Calculated properties

Formula; Space group; Case; Method; Result
tetragonal GaIn3As4; #115; under biaxial strain of +0.75% in the (110) plane; DFT-r2SCAN; volume 27.2 Å³/atom
SnHf2SiO8; Cmmm; -; DFT-PBEsol; static permittivity 19.0